compound, symmetry, system, theory, remark, result
first transition state in the aqueous cleavage of the Si-O bond of Si(OH)3-OC2H5 (a cluster model of deposited SiO2) by H3PO4, -, "3 further explicit waters, etchant at 1 mol/L, associative path; at this point: Si-O forms and H transfer", ωB97M-V/SMD//B3LYP-D4, -, Si–O(leaving group) Wiberg bond index 0.56; IAO partial charge of the central Si 1.88 e; partial charge on the leaving oxygen from intrinsic atomic orbital analysis -0.64 e; Wiberg index of the developing Si···O bond 0.43
the reactant complex of the gas-phase abstraction Nb(CH3)3Cl2 + Cl → Nb(CH2)(CH3)2Cl2 + HCl, -, doublet, ωB97M-V//ωB97X-D3(BJ), not checked against measurements, relative enthalpy at 298 K (vs. separated reactants) -35.3 kJ mol⁻¹
(110)-oriented InP with a clean surface, -, "etch step PF3(g) → F (on 1 In) + PF2 (on 1 P) (PF3 breaking its P-F bond), A = 1.47 nm² per surface cell", ωB97M-V//r2SCAN+rVV10, not checked against measurements, ΔE_ads before reaction (negative if bound) -0.41 eV; reaction energy relative to the separated reactants -0.09 eV
AlN(0001) with 3/4 ML of F (1 ML = one per top-layer Al atom), -, "surface Al atom (bonded to 3 N; 2.0 Å below the adsorbate-free surface's top heavy atom) beside intact adsorbed HNMe2, surface coverage 1.00 nm⁻²", r2SCAN ΔSCF on r2SCAN+rVV10 geometries, "its lab check passed, but had no case like this; the slab has an unscreened polarization field; the slab's own field lowers the top's lines by roughly 0.55 eV against the substrate's; a bond of the surface opens", Al 2p3/2 chemical shift referenced to the substrate's own Al 2p3/2 line 0.64 eV; initial-state contribution to the substrate-referenced aluminum 2p3/2 binding-energy shift 0.49 eV
Ni2Si, "Pnma, No. 62", "ruthenium diffusing interstitially, lattice parameters b < a < c", optB86b-vdW on r2SCAN geometries, not checked against measurements, activation energy for migration in the [010] direction 1.78 eV; highest saddle-point energy along the Ru diffusion path relative to bulk Ru 4.75 eV
[Al(C10H13N2O8)(H2O)] (solvent: water), -, "octahedral, singlet, ligand bound by 2 amine N and 3 carboxyl O, protonated at carboxyl O; ligand, in any protonation state: ethylenediaminetetraacetate", B3LYP-D4/C-PCM with no outer waters, -, shortest distance from Al to a coordinated carboxyl O atom 1.853 Å; d_max(Al–O_carboxyl) 1.871 Å; shortest Al–N(amine) bond length 2.059 Å; d_max(Al–N_amine) 2.198 Å; Al–OH2 bond length 1.891 Å
hydrogen-covered germanium (001) 2×1 surface, -, "neutral Pb atom on Ge's site, lateral cell area of 1.28 nm²", rev-vdW-DF2//r2SCAN+rVV10, r2SCAN+rVV10 missed its lab check, energy change on moving the atom from the ninth to the sixth layer -0.02 eV
RuTi, "Pm-3m, No. 221", lanthanum-on-titanium substitution (LaTi), DFT-r2SCAN, -, Bader charge on La 0.92 e; atomic magnetic moment of lanthanum 0 μ_B; Ω_rel 13.8 Å^3; shortest lanthanum-ruthenium distance 2.77 Å; shortest lanthanum-titanium distance 3.16 Å
B2Ti, "P6/mmm, No. 191", "V impurity, chemical potentials bounded by the elemental phases or spontaneous vacancy formation, competing compounds not considered", optB86b-vdW on r2SCAN geometries, not checked against measurements; may not be converged with the cell's size; this route is in doubt, "equilibrium activation energy for diffusion by the interstitial mechanism, relative to its most stable site (Ti-rich limit) 9.35 eV; equilibrium activation energy for diffusion by the interstitial mechanism, relative to its most stable site (B-rich limit) 12.64 eV"
hexagonal La2O3, "P-3m1, No. 164", "carbon-on-lanthanum substitution (CLa), spin state with total moment 1 μB for defect charge -4 and 0 μB for defect charge -5", DFT-HSE06, the same atoms are lower as another defect; an unsure charge correction; such values missed their lab check, "reorganisation energy λ for q = -4, starting at the q = -5 equilibrium geometry 1.04 eV; Huang–Rhys S of the final charge state -4 after a vertical transition at the geometry of charge state -5 49; ħΩ (charge -4, -4/-5 configuration coordinate) 17 meV; reorganisation energy λ for q = -5, starting at the q = -4 equilibrium geometry 0.97 eV; Huang–Rhys S of the final charge state -5 after a vertical transition at the geometry of charge state -4 36; ħΩ (charge -5, -4/-5 configuration coordinate) 21 meV"
[Pb(C2H7NO)2(H2O)]²⁺ in aqueous solution, -, "roughly square pyramidal, singlet, ligand bound by 2 alcohol OH and 2 amine N, protonated at coordinated alcohol O ×2; ligand, in any protonation state: ethanolamine", ωB97M-V/SMD//B3LYP-D4 with no outer waters, -, "energy of the highest occupied molecular orbital -9.972 eV; LUMO energy level (E_LUMO, potentially a diffuse state) 0.617 eV; ΔG_solv (implicit solvent) -817.8 kJ mol⁻¹; dipole moment relative to the centre of mass 4.29 D"
Ge dangling bond (backed by two Si and one Ge) with Sb in place of the Ge near the interface of SiO2 on relaxed Si0.5Ge0.5(001), -, "in the Si0.5Ge0.5, 0.9 Å away from interface 1", DFT-HSE06, one site in one model; not checked against measurements, passivation reaction energy (negative if exothermic) exchanging atoms with rhombohedral Sb and Ge (Fermi level at mid-gap of Si0.5Ge0.5) -0.77 eV
Si2V, "P6222, No. 180", "fluorine diffusing interstitially, along the [001] axis of most rapid transport, exposed to HF and H2 at 1 bar each, treated as a dilute solid solution with no compound precipitation", r2SCAN + harmonic transition-state theory, not checked against measurements; reaching this path from the most stable site may cost more, log10 permeability in atoms/(m·s) at 100 °C -46.0; log10 permeability in atoms/(m·s) at 400 °C -17.5; log10 permeability in atoms/(m·s) at 800 °C -4.3
a-In-Zn-O (cation ratio In:Zn = 1:5), -, "H atom (neighbours Zn at 1.71 Å (which has 3 O), In at 1.87 Å (4 O); nearest O at 2.49 and 2.50 Å) at interstitial H (charge -1; as H on metal; nearest metals Zn at 1.7 Å, In at 1.9 Å, Zn at 2.7 Å, Zn at 2.8 Å and Zn at 3.0 Å)", DFT-r2SCAN, "such values missed their lab check, which had only other elements; a learned potential made the glass; usually not the lowest form at this charge; includes a lasting rearrangement of the glass", ²H quadrupole coupling C_Q (eQV_zz/h) 0.061 MHz; EFG tensor asymmetry 0.26
h-BN, P63/mmc, "O on N's site next to O on N's site, at the measured lattice, charge 0", DFT-r2SCAN, such values missed their lab check, "ΔE_B(N 1s) w.r.t. perfect bulk (initial-state approx., 1 atom, 3.7 Å from defect center) -0.11 eV"
monoclinic HfO2, P21/c, "Ba on Hf's site next to W on Hf's site, charge -1, spin 1/2, about C1 symmetry", PBEsol on HSE06 geometries, -, sum of Ba atomic spin populations 0.00 electrons; sum of Hf atomic spin populations 0.05 electrons; sum of O atomic spin populations 0.24 electrons; sum of W atomic spin populations 0.71 electrons
(101) face of alpha-cristobalite SiO2 carrying 4.9 hydroxyls per square nanometre as single silanols, -, "Cl atom (in Cl3H2NTa; bonded to Ta; accepting an H bond from O; one of 3 alike) of the adsorbed product of the step O-TaCl4* + NH3 → O-TaCl3(NH2)* + HCl (earlier: TaCl5 binds at O-H and loses Cl as HCl), surface coverage 0.61 nm⁻²", r2SCAN ΔSCF on r2SCAN+rVV10 geometries, "its lab check passed, but had no case like this; the product may have lower forms", "Cl 2p3/2 core ionization energy (relative to the vacuum level of the surface with no adsorbate, calibrated using one experimental peak) 204.61 eV"
MgO, "Fm-3m, No. 225", "iron-on-magnesium substitution (FeMg), charge 0, spin 2, about C2h symmetry, nucleus: O with 5 Mg at 2.10 to 2.12 Å and 1 Fe at 2.12 Å, 2.12 Å from the atom with the most spin, mean of 2 alike", r2SCAN on HSE06 geometries, in a test radical the isotropic part was over 25% off the all-electron value, ¹⁷O Fermi contact term -11.9 MHz; ¹⁷O anisotropic hfi parameter (A∥ − a)/2 -1.88 MHz
SiTi, "Pnma, No. 62", calcium-on-titanium substitution (CaTi), optB86b-vdW on r2SCAN geometries, not checked against measurements, solution energy of Ca relative to bulk Ca and bulk Ti 2.16 eV
the gas-phase silylation NiCl2 + SiH2Cl2 → Ni(SiHCl2)Cl + HCl, -, -, transition-state theory with Eckart tunneling on r2SCAN-D4//ωB97X-D3(BJ) (ωB97X-V for some structures), "not checked against measurements; needs a change of spin, so may be far slower; another path, which needs no crossing of spins, may set the rate", decadic logarithm of the infinite-pressure rate coefficient in cm³ s⁻¹ molecule⁻¹ for the singlet route at 100 °C -20.4; decadic logarithm of the infinite-pressure rate coefficient in cm³ s⁻¹ molecule⁻¹ for the singlet route at 200 °C -18.1; decadic logarithm of the infinite-pressure rate coefficient in cm³ s⁻¹ molecule⁻¹ for the singlet route at 300 °C -16.6; decadic logarithm of the infinite-pressure rate coefficient in cm³ s⁻¹ molecule⁻¹ for the singlet route at 400 °C -15.6
silicon (110) passivated with hydrogen except at the sites involved, -, "reaction Ge2H5* + H* → GeH2* + GeH4(g) (elimination from an adsorbed fragment; the group's GeH3 leaves with the other site's H, and its Ge atom bonds to that site) at two bonded surface atoms (Si-Ge2H5 and Si-H), lateral cell size 1.25 nm²", r2SCAN+rVV10, the saddle covers only part of the step; so low a frequency is only rough, lower limit of the transition-state imaginary vibrational frequency 92 cm⁻¹
N diffusion along the coherent interface of Rh(111) with Ru(0001), -, "commensurate 1:1 supercell, rotated 0°, with Ru strained -0.6%/-0.6%", DFT-PBEsol, the same calculation in r2SCAN missed its lab check; an idealized interface, "Arrhenius activation energy for diffusion along [-101], including any point-defect formation term 1.39 eV; Arrhenius activation energy for diffusion along [1-21], including any point-defect formation term 1.39 eV; minimum activation energy over directions, referenced to bulk diffusion -0.01 eV; E_a,gb(min) − E_a,bulk + ΔE_seg -0.12 eV"
bare (100)-oriented TiN surface, -, "one impact of a neutral 5 eV Cl atom, at normal incidence, aim 0.1 Å from the highest Ti, passing 0.10 Å from Ti at depth 0.2 Å and 0.10 Å from N at depth 2.2 Å, slab at T = 0 K, depths relative to the highest host atom (positive below, negative above)", r2SCAN molecular dynamics, "the total energy wasn't well conserved; one trajectory, not a mean", ΔPE at 76.1 fs -0.72 eV; ΔPE at 97.8 fs 0.18 eV; ΔPE at 170.7 fs 1.82 eV; ΔPE at 223.6 fs -0.73 eV; ΔPE at 292.1 fs -0.72 eV; ΔPE at 367.6 fs -1.49 eV
SiH2I2(a) → SiHI2(a) + H(a) on Si-terminated t-MoSi2(112) predosed to a coverage of 6.5 Br atoms/nm², -, lateral cell area: 1.24 nm², optB88-vdW//rev-vdW-DF2, "not checked against measurements; the surface itself rearranges; the layer rearranges into a higher form than its reference, and a lower one may exist; the layer has a lower arrangement that the search missed", ΔE_r (each adsorbed species calculated separately) 0.17 eV